Relaxed structures from a DFT study of C on O's site next to La on Zr's site in ZrO2 (P21/c); on the O site with 4 Zr at 2.15 to 2.27 Å

They can include metastable forms, forms that only their symmetry keeps from distorting, and reference structures, such as a clean host or a free molecule. Many lattices were held, and may come from another functional. Learned potentials proposed many of the starting structures, and made any amorphous part.

A supercell with the defect (1 C, 1 La, 95 O and 47 Zr atoms, charge -1), relaxed in r2SCAN:
144
Lattice="-4.2917 -10.4497 -5.2508 4.2917 -10.4497 5.2508 -11.1685 5.2249 5.2802" pbc="T T T"
La -3.435 -10.407 -3.899
O -5.084 -9.064 -2.688
O -4.456 -6.563 -2.534
O -4.613 -11.922 -2.399
O -2.609 -14.784 -1.815
O -7.833 -9.594 -1.772
O -2.641 -4.371 -1.796
O -2.609 -9.577 -1.714
Zr -6.078 -10.659 -1.486
Zr -6.049 -5.459 -1.536
Zr -8.977 -8.052 -1.089
Zr -3.823 -8.095 -1.123
Zr -3.814 -13.316 -1.044
O -2.126 -17.377 -0.822
O -7.251 -12.183 -0.773
O -2.109 -12.193 -0.772
O -7.24 -6.979 -0.818
O -2.094 -6.971 -0.813
O -12.54 -6.87 -0.735
O -0.287 -19.437 -0.295
O -5.406 -3.951 -0.157
C -0.447 -1.423 -0.168
O -5.401 -14.42 -0.069
O -0.243 -14.379 -0.119
O -10.55 -9.189 -0.111
O -5.403 -9.19 -0.078
O -0.233 -9.181 -0.098
O -0.272 -4.092 -0.067
O -10.548 -3.964 -0.085
O -10.103 -6.506 0.117
O -4.923 -6.496 0.1
O -4.917 -11.72 0.171
O -8.233 -8.686 0.842
O -8.224 -3.473 0.846
O -3.175 -3.493 0.789
O -13.349 -3.331 0.784
O -3.063 -13.949 0.866
O -3.096 -8.686 0.854
Zr -1.316 -18.068 1.088
Zr -6.483 -12.838 1.134
Zr -1.325 -12.85 1.113
Zr -11.632 -7.66 1.118
Zr -6.486 -7.624 1.103
Zr -1.351 -7.623 1.109
Zr -11.633 -2.381 1.115
Zr -6.483 -2.397 1.096
Zr -1.458 -2.525 1.304
Zr 0.922 -15.45 1.513
Zr -9.392 -10.231 1.538
Zr -4.239 -10.235 1.545
Zr 0.864 -10.221 1.499
Zr -4.282 -5.043 1.517
Zr 0.906 -5.029 1.516
Zr -4.254 0.221 1.541
Zr -4.263 -15.468 1.563
Zr -9.417 -5.021 1.552
O -2.521 -16.549 1.812
O -7.659 -11.303 1.817
O -2.495 -11.314 1.825
O -7.649 -6.074 1.791
O -2.523 -6.087 1.814
O -7.661 -0.853 1.791
O -12.654 -6.182 1.941
O -2.616 -0.924 1.878
O -0.655 -14.326 2.521
O -10.975 -9.108 2.531
O -5.818 -9.097 2.53
O -0.714 -9.11 2.514
O -10.972 -3.878 2.547
O -5.817 -3.892 2.491
O -5.84 1.35 2.522
O -5.832 -14.328 2.55
O -0.651 -3.983 2.583
O -10.489 -11.757 2.739
O -0.154 -11.802 2.748
O -5.334 -6.577 2.731
O -5.365 -1.354 2.737
O -5.357 -17.02 2.764
O -5.334 -11.792 2.77
O -10.376 -6.576 2.784
O -0.203 -6.59 2.751
O -10.484 -1.339 2.777
O -8.654 -14.783 3.445
O 1.567 -9.605 3.449
O -3.472 -4.324 3.422
O -3.505 -14.823 3.472
O -8.64 -9.573 3.456
O -3.504 -9.6 3.483
O -8.642 -4.357 3.463
O -8.66 0.862 3.468
Zr -1.752 -10.671 3.741
Zr -6.886 -10.64 3.746
Zr -1.769 -5.456 3.749
Zr -6.914 -5.438 3.721
Zr -6.933 -0.208 3.722
Zr -6.95 -15.893 3.76
Zr -12.068 -10.654 3.756
Zr -12.071 -5.456 3.777
Zr -12.069 -0.251 3.769
Zr 0.499 -13.304 4.141
Zr -9.782 -13.209 4.143
Zr -4.673 -2.821 4.142
Zr -4.681 -13.284 4.177
Zr -9.815 -8.051 4.166
Zr -4.683 -8.057 4.162
Zr 0.454 -8.043 4.169
Zr -9.839 -2.838 4.174
Zr -9.953 2.411 4.164
O 2.538 -12.328 4.405
O -2.93 -12.21 4.43
O -8.043 -12.147 4.417
O -8.066 -6.98 4.433
O -2.959 -6.971 4.444
O -8.097 -1.748 4.428
O -6.236 -3.949 5.105
O -6.256 -9.167 5.169
O -1.121 -9.178 5.15
O -5.752 -6.48 5.333
O -10.922 -11.656 5.369
O -5.742 -11.703 5.388
O -0.59 -11.715 5.355
O -10.935 -6.493 5.392
O -0.633 -6.498 5.387
O -10.909 -1.331 5.408
O -5.763 -1.26 5.364
O -9.078 -8.685 6.102
O -3.941 -8.691 6.093
O 1.221 -8.708 6.078
O -9.066 -3.484 6.101
O -3.91 -3.486 6.063
O -9.138 1.773 6.087
Zr -7.341 -2.364 6.33
Zr -7.34 -7.596 6.362
Zr -2.202 -7.628 6.37
Zr -5.084 -5.012 6.744
Zr -5.113 -10.222 6.811
O -8.566 -6.075 7.01
O -8.499 -11.275 7.065
O -3.364 -6.095 7.081
O -8.518 -0.862 7.068
O -6.624 -3.83 7.685
O -6.707 -9.088 7.8
O -6.173 -6.536 7.905
Zr -7.761 -5.239 8.821
